When the aqueous species BiF₅²⁻ (distorted square-based pyramid, 2S+1 = 1) is calculated with B3LYP-D4/C-PCM with no outer waters, the highest harmonic frequency is 430 1/cm.
When the aqueous species Ge(C₃H₂O₄)(OH)₄²⁻ (trigonal bipyramidal, singlet, ligand bound by 1 carboxyl O; ligand, in any protonation state: malonate) is calculated with B3LYP-D4/C-PCM with no outer waters, the highest harmonic frequency is 3811 1/cm.
When aqueous [SiO(H2SiO4)(OH)2]²⁻ (tetrahedral, singlet, ligand bound by 1 O, protonated at O ×2; ligand, in any protonation state: silicate) is calculated with B3LYP-D4/C-PCM with no outer waters, the highest harmonic frequency is 3822 1/cm.
We ran B3LYP-D4/C-PCM with no outer waters on aqueous [SiO(C3H4O3)(OH)2]²⁻ (tetrahedral, singlet, ligand bound by 1 alcohol O; ligand, in any protonation state: L-lactate) and found that its highest harmonic frequency is 3810 1/cm.
We ran B3LYP-D4/C-PCM with no outer waters on aqueous-phase [Co(C₇H₆N₂)(H₂O)₅]2+ (octahedral, quartet, ligand bound by 1 ring N, protonated at ring N; ligand, in any protonation state: benzimidazole) and found that its highest harmonic frequency is 3831 1/cm.
We ran B3LYP-D4/C-PCM with no outer waters on aqueous [In(NO3)(H2O)5]²⁺ (octahedral, singlet, ligand bound by 1 O; ligand, in any protonation state: nitrate) and found that its highest harmonic frequency is 3787 1/cm.
When aqueous-phase [Fe(C₃H₁₁N₂)(OH)(H₂O)₄]3+ (octahedral, sextet, ligand bound by 1 amine N, protonated at amine N; ligand, in any protonation state: 1,3-diaminopropane) is calculated with B3LYP-D4/C-PCM with no outer waters, the highest harmonic frequency is 3814 1/cm.
When the [Zr(C₂O₄)₂(H₂O)₄] species in an aqueous medium (square antiprismatic, singlet, ligand bound by 4 carboxyl O; ligand, in any protonation state: oxalate) is calculated with B3LYP-D4/C-PCM with no outer waters, the highest harmonic frequency is 3815 1/cm.
When aqueous [VCl2(OH)(H2O)3] (octahedral, triplet) is calculated with B3LYP-D4/C-PCM with no outer waters, the highest harmonic frequency is 3819 1/cm.
When C₂H₃O₂⁻ in aqueous solution (singlet; ligand, in any protonation state: acetate) is calculated with B3LYP-D4/C-PCM with no outer waters, the highest harmonic frequency is 3145 1/cm.
When aqueous-phase [In(C₂H₄NO₂)(H₂O)₄]2+ (octahedral, singlet, ligand bound by 1 amine N and 1 carboxyl O; ligand, in any protonation state: glycinate) is calculated with B3LYP-D4/C-PCM with no outer waters, the highest harmonic frequency is 3798 1/cm.
We ran B3LYP-D4/C-PCM with no outer waters on aqueous [Ca(HPO4)(H2O)7] (dodecahedral, singlet, ligand bound by 1 phosphoryl O, protonated at phosphoryl O; ligand, in any protonation state: phosphate) and found that its highest harmonic frequency is 3852 1/cm.
When the [GaCl₃(OH)]⁻ anion in water (tetrahedral coordination, spin singlet) is calculated with B3LYP-D4/C-PCM with no outer waters, the highest harmonic frequency is 3796 1/cm.
We ran B3LYP-D4/C-PCM with no outer waters on the aqueous species C₅H₉NO₄ (singlet, protonated at amine N and carboxyl O; ligand, in any protonation state: L-glutamate) and found that its highest harmonic frequency is 3693 1/cm.
When the aqueous species Sn(HPO₄)(OH)₄(H₂O)²⁻ (octahedral, singlet, ligand bound by 1 phosphoryl O, protonated at phosphoryl O; ligand, in any protonation state: phosphate) is calculated with B3LYP-D4/C-PCM with no outer waters, the highest harmonic frequency is 3799 1/cm.
We ran B3LYP-D4/C-PCM with no outer waters on [Cu(CH₃O₃S)(H₂O)₅]⁺(aq) (octahedral, doublet, ligand bound by 1 sulfuryl O; ligand, in any protonation state: methanesulfonate) and found that its highest harmonic frequency is 3840 1/cm.
We ran B3LYP-D4/C-PCM with no outer waters on [Zn(H₂PO₂)(H₂O)₅]⁺(aq) (octahedral, singlet, ligand bound by 1 O; ligand, in any protonation state: hypophosphite) and found that its highest harmonic frequency is 3830 1/cm.
When the [Zr(C₂H₄NO₂)(OH)₄]⁻ anion in water (distorted octahedral, singlet, ligand bound by 1 amine N and 1 carboxyl O; ligand, in any protonation state: glycinate) is calculated with B3LYP-D4/C-PCM with no outer waters, the highest harmonic frequency is 3853 1/cm.
When the [MoF₂(OH)₂(H₂O)₂]⁻ anion in water (octahedral, S = 3/2) is calculated with B3LYP-D4/C-PCM with no outer waters, the highest harmonic frequency is 3817 1/cm.
When aqueous-phase [MoO(OH)(H₂O)₄]2+ (distorted octahedron, spin multiplicity 2) is calculated with B3LYP-D4/C-PCM with no outer waters, the highest harmonic frequency is 3802 1/cm.
When the aqueous species CoCl₅(H₂O)²⁻ (octahedral, spin multiplicity 1) is calculated with B3LYP-D4/C-PCM with no outer waters (remark: a closed shell was kept, though an open one is lower; a species may have a lower form), the highest harmonic frequency is 3725 1/cm.
When aqueous [Au(C2H9N2)(OH)]⁺ (linear, singlet, ligand bound by 1 amine N, protonated at amine N; ligand, in any protonation state: ethylenediamine) is calculated with B3LYP-D4/C-PCM with no outer waters, the highest harmonic frequency is 3785 1/cm.
When aqueous [Pd(NH2OH)2(H2O)2]²⁺ (square planar, singlet, ligand bound by 2 amine N, protonated at O on N ×2; ligand, in any protonation state: hydroxylamine) is calculated with B3LYP-D4/C-PCM with no outer waters, the highest harmonic frequency is 3779 1/cm.
When [SrF(H₂O)₇]⁺(aq) (distorted square antiprismatic, singlet) is calculated with B3LYP-D4/C-PCM with no outer waters, the highest harmonic frequency is 3849 1/cm.
When the [RuOF₄(OH)]⁻ anion in water (octahedral, spin multiplicity 1) is calculated with B3LYP-D4/C-PCM with no outer waters, the highest harmonic frequency is 3671 1/cm.
We ran B3LYP-D4/C-PCM with no outer waters on aqueous-phase [Ni(CH₄N₂O)(H₂O)₅]2+ (octahedral, triplet, ligand bound by 1 carbonyl O; ligand, in any protonation state: urea) and found that its highest harmonic frequency is 3824 1/cm.
We ran B3LYP-D4/C-PCM with no outer waters on aqueous [Ru(C3H2O4)(H2O)4] (octahedral, singlet, ligand bound by 2 carboxyl O; ligand, in any protonation state: malonate) and found that its highest harmonic frequency is 3809 1/cm.
We ran B3LYP-D4/C-PCM with no outer waters on [RuF(H₂O)₅]⁺(aq) (octahedral, spin multiplicity 1) and found that its highest harmonic frequency is 3809 1/cm.
We ran B3LYP-D4/C-PCM with no outer waters on aqueous-phase [Co(NH₂OH)(H₂O)₅]2+ (octahedral, quartet, ligand bound by 1 O on N, protonated at amine N; ligand, in any protonation state: hydroxylamine) and found that its highest harmonic frequency is 3829 1/cm.
We ran B3LYP-D4/C-PCM with no outer waters on [Ru(C₄H₄O₅)(H₂O)₄]⁺(aq) (octahedral, doublet, ligand bound by 1 alcohol O and 1 carboxyl O, protonated at carboxyl O; ligand, in any protonation state: L-malate) and found that its highest harmonic frequency is 3805 1/cm.
When aqueous [Sn(C3H4N2)(H2O)3]²⁺ (distorted seesaw, singlet, ligand bound by 1 ring N, protonated at ring N; ligand, in any protonation state: pyrazole) is calculated with B3LYP-D4/C-PCM with no outer waters, the highest harmonic frequency is 3812 1/cm.
When the [PtCl₄(H₂O)₂] species in an aqueous medium (octahedral, spin multiplicity 1) is calculated with B3LYP-D4/C-PCM with no outer waters, the highest harmonic frequency is 3740 1/cm.